crystal & system & method & remark & result \\
\hline
gallium dangling bond back-bonded to three nitrogen atoms near the interface of SiO2 on polar GaN faces & 0.7 Å into the GaN from interface 1, the Ga face, (0001), of GaN against SiO2, total charge 0, reaction: Ga-H + H′2 → Ga-H′ + HH′ & DFT (r2SCAN) & one path at one site in one model; an end point may not be fully relaxed; more than one step, with one saddle converged; not checked against measurements & Ea,fwd 0.69 eV \\
oxygen atom at a regular site near the amorphous HfO2/amorphous InGa3Zn2O8 interface & 0.2 Å into the amorphous HfO2 from interface 1, total charge +1, reaction: O-H → H on another O, sought towards the channel's middle & DFT (r2SCAN) & one path at one site in one model; not checked against measurements & Ea,fwd 0.20 eV; backward barrier 0.15 eV; reaction energy 0.04 eV \\
a regular Si-Si bond near the interface of Si4O5N2 on Si(001) & 0.1 Å into the amorphous Si4O5N2 from interface 2, total charge 0, reaction: Si-Si + H2 → Si-H + H-Si & HISS & one path at one site in one model; more than one step, with one saddle converged; not checked against measurements & Ea,fwd 2.31 eV; backward barrier 1.22 eV \\
SiO2 on fully strained Si0.75Ge0.25(001) (a∥ = a_Si) & Si dangling bond (backed by two Si and one Ge, a model of the Pb1 centre) near the interface, 1.0 Å into the Si0.75Ge0.25 from interface 1, total charge 0, reaction: Si• + H2 → Si-H + H & r²SCAN+rVV10 & one path at one site in one model; the same calculation in HSE06 missed its lab check & Ea,fwd 1.22 eV; backward barrier 0.09 eV; reaction energy 1.13 eV \\
an O vacancy near the interface of amorphous SiO2 on amorphous InGaZnO4 (model 2) & 0.5 Å into the amorphous InGaZnO4 from interface 2, total charge +1, reaction: H in the O vacancy → the vacancy + H on a nearby anion & hybrid DFT (HSE06) & one path at one site in one model; may include a change elsewhere in the stack; not checked against measurements & Ea,fwd 1.06 eV; backward barrier 0.43 eV; reaction energy 0.62 eV \\
nitrogen dangling bond with two Ga and one Al back-bond neighbors near the interface between Al2O3 and Al0.25Ga0.75N(0001) & 1.1 Å into the Al0.25Ga0.75N from interface 2, the N face, (000-1), of Al0.25Ga0.75N against Al2O3, total charge 0, reaction: N• + H2 → N-H + H & r²SCAN+rVV10 & one path at one site in one model; the start was held apart, and is no minimum; a doubtful saddle; no saddle lies above both ends; not checked against measurements & Ea,fwd 0.00 eV \\
regular Si-O bond near the interface of HfO2/SiO2 on Si0.75Ge0.25(001) strained to Si & 0.5 Å into the amorphous SiO2 from interface 1, the upper (001) face of Si0.75Ge0.25 against SiO2, total charge 0, reaction: Si-O + H2 → Si-H + H-O & HISS & one path at one site in one model; may include a change elsewhere in the stack; the reactants have a lower arrangement; not checked against measurements & Ea,fwd 2.00 eV; reaction energy 0.78 eV \\
regular Si-N bond near the interface of Si3N4 on Si(001) & 0.5 Å into the Si from interface 1, total charge 0, reaction: Si-N + H2 → Si-H + H-N & DFT (r2SCAN) & one path at one site in one model; not checked against measurements & Ea,fwd 1.47 eV; backward barrier 1.51 eV; reaction energy -0.04 eV \\
C3≡Si• dangling bond near the SiO2/4H-SiC polar-face interfaces, model 3 & 0.6 Å into the 4H-SiC from interface 1, the Si face, (0001), of 4H-SiC against SiO2, total charge +1, reaction: Si-H + H on an anion → bare Si + H2 & DFT (r2SCAN) & one path at one site in one model; the reactants have a lower arrangement; the same calculation in HSE06 missed its lab check & Ea,fwd 0.72 eV; reaction energy 0.25 eV \\
a Ga dangling bond (backed by two As and one O) near the interface of Al2O3 on cation-terminated In0.5Ga0.5As(001) & 0.5 Å into the In0.5Ga0.5As from interface 2, the lower cation-terminated (001) face of In0.5Ga0.5As against Al2O3, total charge 0, reaction: Ga-H → bare Ga + H in a nearby bond & DFT (r2SCAN) & one path at one site in one model; the bonds that change differ from those named; not checked against measurements & Ea,fwd 1.07 eV \\
an O vacancy near the interface of amorphous HfO2 on amorphous InGaZn4O7 & 0.6 Å into the amorphous InGaZn4O7 from interface 1, total charge +1, reaction: H in the O vacancy → the vacancy + H on a nearby anion & HISS & one path at one site in one model; not checked against measurements & Ea,fwd 1.15 eV; backward barrier 0.12 eV; reaction energy 1.03 eV \\
regular indium-oxygen bond near the interface of amorphous Al2O3 on amorphous InGaZnO4 & 3.3 Å into the amorphous InGaZnO4 from interface 2, total charge 0, reaction: In-O + H2 → In-H + H-O & DFT (r2SCAN) & one path at one site in one model; may include a change elsewhere in the stack; not checked against measurements & Ea,fwd 1.01 eV \\
O dangling bond (backed by one Ge) near the interface of GeO2 on Ge(001) & 5.0 Å into the amorphous GeO2 from interface 2, total charge 0, reaction: O-H + H′2 → O-H′ + HH′ & HISS & one path at one site in one model; not checked against measurements & Ea,fwd 3.04 eV; backward barrier 3.04 eV; reaction energy 0.00 eV \\
oxygen atom at a regular site near the amorphous HfO2/amorphous InGaZnO4 interface & 6.4 Å into the amorphous InGaZnO4 from interface 1, total charge +1, reaction: O-H → H on another O, sought towards the channel's middle & hybrid DFT (HSE06) & one path at one site in one model; not checked against measurements & Ea,fwd 0.03 eV; backward barrier 0.35 eV; reaction energy -0.32 eV \\
threefold-coordinated Si atom bonded to two Si and one O, close to the interface of HfO2/SiO2 on Si(001) & 0.6 Å into the Si from interface 1, the upper (001) face of Si against SiO2, total charge 0, reaction: Si-H + HF → Si-F + H2 & HISS & one path at one site in one model; not checked against measurements & Ea,fwd 0.85 eV; backward barrier 2.79 eV; reaction energy -1.94 eV \\
vacant O site near the boundary between non-crystalline HfO2 and non-crystalline Al2O3 & 1.9 Å into the amorphous Al2O3 from interface 1, total charge 0, reaction: the O vacancy + H2 → 2 H on its cations & HISS & one path at one site in one model; not checked against measurements & Ea,fwd 1.01 eV; backward barrier 2.26 eV; reaction energy -1.25 eV \\
missing N atom near the interface of an Al2O3 film on GaN(0001) & 0.9 Å into the GaN from interface 2, the N face, (000-1), of GaN against Al2O3, total charge +2, reaction: H in the N vacancy → the vacancy + H on a nearby anion & DFT (r2SCAN) & one path at one site in one model; not checked against measurements & Ea,fwd 2.00 eV \\
regular Al–O linkage near the interface of an amorphous Al2O3 film on a bixbyite In2O3(001) surface & 2.0 Å into the amorphous Al2O3 from interface 2, total charge 0, reaction: Al-O + H2 → Al-H + H-O & DFT (r2SCAN) & one path at one site in one model; may include a change elsewhere in the stack; an end point may not be fully relaxed; the path dips below its start; not checked against measurements & Ea,fwd 0.30 eV; reaction energy -0.27 eV \\
a Si dangling bond (backed by two N and one O) near the interface of Si2N2O on Si(001) & 3.4 Å into the amorphous Si2N2O from interface 2, total charge 0, reaction: Si-H + NH3 → Si-NH2 + H2 & r²SCAN+rVV10 & one path at one site in one model; the bonds that change differ from those named; not checked against measurements & Ea,fwd 2.32 eV; backward barrier 0.95 eV; reaction energy 1.38 eV \\
regular Si-O bond near the interface of SiO2 on Si(001) & 0.7 Å into the amorphous SiO2 from interface 1, total charge 0, reaction: among the atoms of Si-O + H2O, a step that breaks O-H and forms Si-O and O-H & DFT (r2SCAN) & one path at one site in one model; a more direct path may be much lower; the reactants have a lower arrangement; not checked against measurements & Ea,fwd 1.12 eV \\
a regular Si-O bond near the interface of SiO2 on Si0.5Ge0.5(001) strained to Si & 0.6 Å into the Si0.5Ge0.5 from interface 1, total charge 0, reaction: Si-O + H2 → Si-H + H-O & HISS & one path at one site in one model; the reactants have a lower arrangement; not checked against measurements & Ea,fwd 2.42 eV; reaction energy 1.56 eV \\
an S vacancy near the interface of amorphous Al2O3 on monolayer MoS2 & 1.5 Å into the monolayer MoS2 from interface 1, total charge 0, reaction: the S vacancy + H2 → 2 H on its cations & r²SCAN+rVV10 & one path at one site in one model; a lower spin state wasn't relaxed; not checked against measurements & Ea,fwd 0.67 eV; backward barrier 0.93 eV \\
O vacancy near the interface of amorphous SiO2 on monolayer MoS2 & 2.5 Å into the amorphous SiO2 from interface 1, total charge 0, reaction: Si-Si + H2O → Si-OH + H-Si & HISS & one path at one site in one model; the reactants have a lower arrangement; not checked against measurements & Ea,fwd 1.14 eV; reaction energy -2.44 eV \\
O vacancy near the interface of Hf0.5Zr0.5O2 on SiO2 on Si(001) & 0.9 Å into the amorphous SiO2 from interface 2, the first interface of SiO2 with Hf0.5Zr0.5O2, total charge +1, reaction: H in the O vacancy → the vacancy + H on a nearby anion & hybrid DFT (HSE06) & one path at one site in one model; not checked against measurements & Ea,fwd 2.88 eV; backward barrier 0.74 eV; reaction energy 2.14 eV \\
an O vacancy near the interface of amorphous Al2O3 on amorphous InGa3Zn2O8 & 0.7 Å into the amorphous Al2O3 from interface 1, total charge 0, reaction: the O vacancy + H2 → 2 H on its cations & hybrid DFT (HSE06) & one path at one site in one model; the reactants have a lower arrangement; not checked against measurements & Ea,fwd 0.37 eV; reaction energy -1.76 eV \\
regular aluminum-oxygen bond near the interface of amorphous Al2O3 on amorphous InGaZn4O7 & 2.9 Å into the amorphous Al2O3 from interface 1, total charge 0, reaction: Al-O + H2O → Al-OH + H-O & DFT (r2SCAN) & one path at one site in one model; the bonds that change differ from those named; more than one step, with one saddle converged; not checked against measurements & Ea,fwd 1.20 eV; backward barrier 0.77 eV \\
silicon dangling bond back-bonded to three nitrogen atoms near the interface of Si3N4 on polar Al0.25Ga0.75N faces & 5.1 Å into the amorphous Si3N4 from interface 2, the N face, (000-1), of Al0.25Ga0.75N against Si3N4, total charge 0, reaction: Si• + H2 → Si-H + H & DFT (r2SCAN) & one path at one site in one model; not checked against measurements & Ea,fwd 0.40 eV; backward barrier 0.12 eV; reaction energy 0.29 eV \\
N dangling bond (backed by two Si) near the interface of Si3N4 on the polar faces of GaN & 5.2 Å into the amorphous Si3N4 from interface 1, the Ga face, (0001), of GaN against Si3N4, total charge 0, reaction: N• + H2 → N-H + H & hybrid DFT (HSE06) & one path at one site in one model; not checked against measurements & Ea,fwd 0.63 eV; backward barrier 0.84 eV; reaction energy -0.21 eV \\
near-interface Si dangling bond (back bonds: 2 Si, 1 O) in HfO2 on Si(001) & 0.6 Å into the Si from interface 2, the lower (001) face of Si against HfO2, total charge 0, reaction: Si-H + H′2 → Si-H′ + HH′ & RPBE & one path at one site in one model; the reactants have a lower arrangement; the same calculation in HSE06 missed its lab check & Ea,fwd 1.62 eV \\